Calculated properties

Formula	Space group	Functional	Remark	Formation energy [eV per atom]
trigonal SnSi5	P3m1	DFT (LDA)	doubtful: it includes the strain energy of another functional's geometry	0.10
NaLi5Sb2	P3m1	DFT (PBEsol)	-	-0.59
CaMg14W	P-6m2	PET-OMAD-S (machine-learned potential)	-	0.17
NbW6MoPt4	Pm	SevenNet-l3i5 (machine-learned potential)	-	-0.14